Computed values

| Compound | Symmetry | Case | Theory | Remark | Result |
|---|---|---|---|---|---|
| amorphous SiOCN with 11% H (modelled as Si40O40N18C10H14) | - | reaction Si-O + HBr → Si-Br + H-O of one molecule with one Si-O bond, at one 1.63 Å bond picked for a low transition state, with the attacked Si bonded to 4 O, and the leaving O to 2 Si at an angle of 156° to the bond | rev-vdW-DF2 on r2SCAN+rVV10 geometries | barely checked against measurements; the glass is a bond-switching model; probably about 0.2 eV too low, to judge by coupled cluster on molecules | transition-state energy relative to the gas-phase molecule and pristine glass 0.44 eV; activation energy relative to the molecule's lowest-energy state next to the bond 1.04 eV |
| amorphous HfO2 with 6.7 F per nm² | - | surface Hf atom (bonded to 5 O, and to F of the adsorbate; 4.0 Å below the adsorbate-free surface's top heavy atom) beside reacted XeF2 (split into Xe (with no bond to the surface) and 2 × F (on Hf)), coverage 0.84 per nm² | PBEsol ΔSCF on r2SCAN+rVV10 geometries | its lab check passed, but had no case like this; one small patch, and a learned potential made the glass; the surface is metastable, as it has a lower form; its calibration, in a metal, may not carry over; other products may be lower; less sure for a transition metal in a compound | binding energy Eb of the hafnium 4f7/2 level with respect to the vacuum level of the surface without adsorbates (calibrated to one measured line) 21.94 eV |
| (1̄11) HfF₄ surface | - | reaction Hf(NMe2)* + F* + Ga(NMe2)3(g) → Hf(NMe2)2* + GaF(NMe2)2(g) at a top Hf atom (originally bonded to 6 F), simulation cell with a 1.78 nm² cross-section parallel to the surface | RPBE//r2SCAN+rVV10 | not checked against measurements; a state may be metastable | ligand uptake energy (negative = exothermic) 0.40 eV |
| gaseous Zr(vinyl)(NMe2)3 | - | name: tris(dimethylamido)(vinyl)zirconium | ωB97X-D3(BJ) | - | energy of zero-point vibrations 7.809 eV |
| atomic Ni adsorbed on Ni/Si-terminated NiSi(010) (axes b < a < c) | - | - | rev-vdW-DF2 | - | q_ads (Bader) -0.38 e; adsorption-induced work function change at a coverage of one adsorbate per 1.16 nm² 0.03 eV; highest harmonic vibrational frequency of the adsorbate 246 cm^-1 |
| R3m InGaZnO₄ with 11.1% of the In atoms replaced by As (1.4×10²¹ cm⁻³) | - | crystalline, separate Ga and Zn layers, periodic dopants (q = 0, site sym. m), undoped r2SCAN cell, w/o SOC | HSE06 on r2SCAN geometries | not checked against measurements; another form is close in energy, and other methods may prefer it | calculated VBM-referenced mean energy of the in-gap impurity band (IB) 1.24 eV; calculated in-gap impurity band minimum (energy above the VBM) 1.03 eV; calculated top of the impurity band in the band gap, measured from the valence band maximum 1.28 eV; fractional occupation of the impurity band in the band gap 100 %; fraction of the in-gap impurity band localized on As 26 %; weight of the in-gap impurity band on the neighbors of As 60 % |
| gaseous AlH(OH2) | - | name: aquahydridoaluminium | binary-encounter-Bethe (BEB) theory on G0W0 levels//ωB97X-D3(BJ) | this method missed its lab check; a structure keeps a stray imaginary mode | maximum total electron-impact ionization cross section 7.68 Å² |
| the aqueous oxidation of the Si-Ge bond of SiH2(GeH3)-GeH3 (a cluster model of SiGe) by H2O2 | - | no further explicit waters, etchant at 1 mol/L, one-step oxidation | PBE0-D3(BJ)/SMD//B3LYP-D4 | this method missed its lab check | ΔG of the reactant complex vs. separated reactants (25 °C) 23.7 kJ mol⁻¹; G(TS) − G(separated reactants) at 25 °C for forming Si-O and Ge-O while breaking Si-Ge and O-O 168.2 kJ mol⁻¹; G(product complex) − G(separated reactants) at 25 °C -389.5 kJ mol⁻¹ |
| Ir(CH₂CHCH₂)₃(ads) → Ir(CH₂CHCH₂)₂(CH₂CHCH)(ads) + H(ads) on Ir(211) at an O precoverage of 7.7 nm⁻² | - | 1.82 nm² of surface per periodic cell | optB88-vdW//rev-vdW-DF2 | the same calculation in rev-vdW-DF2 missed its lab check on clean surfaces' barriers; it binds differently on the clean surface | ETS(covered) − ETS(clean), both relative to the gas phase 3.85 eV |
| rutile tin dioxide | P4₂/mnm | sulfur-for-oxygen substitution (S_{O}), spin state with total moment 1 μB for defect charge +1 and 0 μB for defect charge 0 | r2SCAN + one-dimensional multiphonon theory with HSE06 coupling | one charge is never the lowest (negative U); other routes probably dominate; depends on where the coupling is taken; such values missed their lab check badly, and real capture can be far faster | direct nonradiative multiphonon electron capture cross section at T = 300 K, initial charge state +1 7.6e-20 cm² |
| CuCl(110) | - | ligand transfer Cl* + SiI(CH3)3 → I* + SiCl(CH3)3, which hands I to a top Cu atom (originally bonded to 3 Cl), 1.60 nm² cell | transition-state theory on RPBE//r2SCAN+rVV10 | r2SCAN+rVV10 missed its lab check on barriers; the whole slab distorted, so it may not be the real surface | log10 of the gas-surface reaction rate per open site in s⁻¹ at 1 Torr and 150 °C, gas phase as the initial state -18.1; log10 of the gas-surface reaction rate per open site in s⁻¹ at 1 Torr and 250 °C, gas phase as the initial state -14.6; log10 of the gas-surface reaction rate per open site in s⁻¹ at 1 Torr and 350 °C, gas phase as the initial state -12.2 |
| HfO₂-covered GaN(0001) | - | O atom (bonded to 1 N at 1.48 Å and 2 Hf at 2.35 to 2.40 Å; 1.5 Å from the defect's centre; 0.4 Å into the amorphous HfO2 from the interface at the N face (000-1) of GaN) at an N dangling bond (backed by three Ga) (charge +1; 0.9 Å into the GaN from the interface at the N face (000-1) of GaN) in a stack | r2SCAN ΔSCF on HSE06 geometries | atoms' shifts narrowly missed their lab check; one small model of the interface; the defect has rebonded away from its first site | O 1s binding energy shift with respect to the same atom without the defect 1.58 eV |
| surface-hydroxylated bixbyite-structured Y₂O₃(111) bearing 3.1 bridge-bonded OH per nm² | - | O atom (in C2H3O2; bonded to C, and to Y of the surface) of reacted acetic acid (split into C2H3O2 (on Y) and H (on O)), adsorbate coverage of 0.52 per nm² | r2SCAN+rVV10 | other products may be lower | O-C bond distance 1.25 Å; O–Y(surf) bond length 2.39 Å; Δz above the uppermost heavy atom of the adsorbate-free surface 0.8 Å |
| In on Al's site near the interface of amorphous Al2O3 on amorphous InGa3Zn2O8 | - | 0.0 Å into the amorphous InGa3Zn2O8 from interface 2, at a site bonded to 4 O | hybrid DFT (HSE06) | one site in one model; involves a charge at which the stack's own anions bond to each other; not converged with the cell's size; this method missed its lab check; includes rebonding | mass-weighted structural difference between the equilibrium geometries in charge states +2 and 0 10.0 amu^½ Å |
| amorphous Ga-Zn oxide (Ga:Zn = 1:5) | - | Zn atom (bonded to 4 O at 1.96 to 2.01 Å) (the higher in coupling of 2 such), defect-free, quenched sample 7 | r2SCAN with semicore states | such values missed their lab check; a learned potential made the glass | nuclear quadrupole coupling constant C_Q of ⁶⁷Zn 20.7 MHz |
| an interstitial N2 molecule in amorphous Ga-Zn oxide (Ga:Zn = 1:2) | - | mean over sites beside voids | DFT (r2SCAN) | a learned potential made the glass; not checked against measurements; a lower hop is often missed; one hop doesn't show how mobile it is | lowest single-hop migration barrier of N₂ in charge state 0 1.51 eV |
| added K atom in a-WSi₂ | - | optimized from starting points in the largest free-volume pockets, avg. over sites | RPBE on r2SCAN geometries | the same calculation in r2SCAN missed its lab check; a learned potential made the glass; other atoms move most in some hops; some hops end in hardly any well; some hops don't start from their lowest state; single hops understate the barrier to diffusion | minimum single-hop barrier 0.88 eV; solution energy at the saddle point of the lowest-barrier hop, relative to bulk K 3.99 eV |
| diamond cubic silicon | Fd3̄m | aluminum–aluminum complex (Al_{Si}–Al_{Si}), spin state with total moment 1 μB for defect charge -1 and 0 μB for defect charge -2 | hybrid DFT (HSE06) | the pair isn't bound at some charges; such values missed their lab check | luminescence band width at 0 K for capture of a hole by the defect with charge -2 0.17 eV |
| wurtzite gallium nitride | P6₃mc | sulfur–manganese complex (S_{N}–Mn_{Ga}), overall spin moment 4 μB when the defect charge is +1, 5 μB when it is 0, metastable arrangement when it is +1 | DFT (r2SCAN) | the carrier changes its orbital on the way; such barriers missed their lab check, and real ones can be far lower | classical electron capture barrier at charge +1 from the configuration coordinate diagram 0.21 eV; ΔEb for e⁻ capture (Marcus), initial charge state +1 0.24 eV; ΔEb for h⁺ capture (Marcus), initial charge state 0 0.06 eV |
| F-covered Pd(111) at a coverage of 15.3 F atoms/nm², starting from the clean surface | - | simulation cell with a 0.79 nm² cross-section parallel to the surface | r2SCAN+rVV10 | a rebuilt layer, which a real surface needn't reach; its electronic state is in doubt; r2SCAN+rVV10's magnetism here may be an artefact | mean net atomic charge (Bader) before modification, surface Pd that gains 1 added F neighbours -0.01 e; post-modification mean Bader charge of surface Pd bound to 1 added F 0.23 e; average initial length of the Pd–Pd back bonds left unbroken by the modification, for surface Pd atoms that bond to 1 added F 2.752 Å; post-modification average Pd–Pd back-bond distance (unbroken bonds) at surface Pd sites with 1 added F 2.760 Å |
| bulk diffusion of Y in fcc Rh | - | - | DFT-PBEsol | the same calculation in r2SCAN missed its lab check | Ea (diffusion, incl. any defect formation) 3.47 eV |
| anatase titanium dioxide | I4₁/amd | titanium vacancy defect (Vac_{Ti}), overall spin moment 0 μB when the defect charge is -2, 1 μB when it is -3, metastable arrangement when it is -2 | DFT (r2SCAN) | one charge is never the lowest (negative U); from an extrapolated curve; such values missed their lab check | reorganization energy in charge state -2, from the optimized geometry of charge state -3 1.39 eV; reorganization energy in charge state -3, from the optimized geometry of charge state -2 3.77 eV |
| H₃PO₄-induced splitting of SnF₃-OSn(OH)₃ (SnO₂ model cluster) at its Sn–O bond under aqueous conditions | - | 3 additional explicit water molecules, 1 M etchant, pathway in which the metal first binds the incoming group | ωB97M-V/SMD//B3LYP-D4 | this method missed its lab check; includes the metal's uptake of water; the metal may hold too few waters; forms with a further bridge, which can be much lower, were left out | ΔG of the reactant complex vs. separated reactants (25 °C) -142.6 kJ mol⁻¹; ΔG(INT) relative to isolated reactants (bond unbroken, new metal-bound group other than H₂O, T = 25 °C) -186.5 kJ mol⁻¹; G(product complex) − G(separated reactants) at 25 °C -153.4 kJ mol⁻¹ |
| polar orthorhombic (Pca21) HfO₂ with Sc on 6.25% of the cation sites and compensating vacancies on 1.56% of the O sites | - | (001) film, +2% biaxial strain, one Hf₃₀Sc₂O₆₃ SQS, lowest-barrier unconstrained switching path found, 32 f.u. | r2SCAN+rVV10 | - | volume per cation site at the transition state 34.28 Å^3; calculated bandgap (at the transition state) 4.13 eV |
| hafnon (hafnium silicate) | - | titanium–boron complex (Ti_{Hf}–B_{Si}), charge 0, spin 1/2, about Cs symmetry, nucleus: Ti with 8 O at 1.98 to 2.28 Å, part of the defect, 2.03 Å from the atom with the most spin | r2SCAN on HSE06 geometries | transition-metal guests' couplings missed their lab check; a lower, rearranged state exists; much of the isotropic part may be the PAW potential's error; the orbital term is left out, and may be large; in a test radical the isotropic part was over 25% off the all-electron value | ⁴⁷Ti Fermi contact term a_iso 5.72 MHz |
| gas-phase reaction of Pt(acac)2 with SiH₂Cl₂ to form Pt(SiHCl₂)(acac) and acetylacetone (Hacac) | - | Hacac: acetylacetone (enol), acac: acetylacetonate | PBE0-D3(BJ)//ωB97X-D3(BJ) | not checked against measurements | 298 K enthalpy of the transition structure for elementary step 2 of 2 on the singlet PES relative to infinitely separated reactants 25.9 kJ mol⁻¹ |
| amorphous phase of In-Ga-Zn-O with 1:2:1 cation stoichiometry | - | O atom (bonded to 1 Ga and 2 Zn; 2.53 Å from the defect) at interstitial H (charge -1; as H on metal; nearest metals Ga at 1.6 Å, Ga at 1.8 Å, Ga at 2.8 Å, In at 3.0 Å and Ga at 3.2 Å) | LAK on r2SCAN geometries | such values missed their lab check; a learned potential made the glass; usually not the lowest form at this charge | ¹⁷O quadrupolar coupling constant C_Q 5.48 MHz |
| β-Si₃N₄(0001) functionalized with NH₂ at 6.0/nm² and NH at 6.0/nm² | - | band of the antisymmetric Si-N stretch of NH bonded to two Si (one mode per cell) at the reacting site before the step Mo(CO)6 → Mo(CO)5* + CO, cell covering 1.5 square nanometres | r2SCAN+rVV10 | such values missed their lab check in r2SCAN+rVV10; less sure, as it couples to atoms that were held | harmonic frequency 949 cm^-1 |
| near-interface V_O in an Al₂O₃/SiO₂/Si(001) heterostructure | - | 0.9 Å deep in a-SiO₂ on the lower Si(001) face, interface 4, 2 Si neighbours | DFT (r2SCAN) | one site in one model; a metastable level in HSE06; includes a wider rearrangement of the stack; not converged with the cell's size; the same calculation in HSE06 missed its lab check | defect level (+2/+1) above EV of silicon 0.05 eV |
| S-site-doped 2H-MoS₂ (P63/mmc) with an atomic ratio P/(S + P) of 1.56% (5.8×10²⁰ cm⁻³) | - | layered crystal in bulk form, neutral dopant superlattice, r2SCAN+rVV10 cell parameters of the undoped host, SOC excluded | LAK on r2SCAN+rVV10 geometries | not checked against measurements | Ec(K) − E_CBM in the undoped host 0.038 eV; shift on doping of the K conduction valley relative to the conduction band minimum 0.002 eV |
| bare W(110) | - | C atom (bonded to 3 H and C; one of 3 alike) of intact adsorbed GaEt3, coverage 0.88 per nm² | RPBE ΔSCF on r2SCAN+rVV10 geometries | its lab check passed, but had no case like this; at best metastable, as a reacted form is lower | C 1s binding energy (referenced to the Fermi level, calibrated to one measured line) 284.56 eV |
| WCl₅ on hydroxylated β-Ga₂O₃(010) carrying 5.8 on-top and 5.8 bridging OH groups per square nanometre | - | undissociated, 0.73 molecules/nm² | ωB97M-V//r2SCAN+rVV10 | not checked against measurements; a bond of the surface opens | Ead (negative values indicate attraction to the surface) -2.72 eV |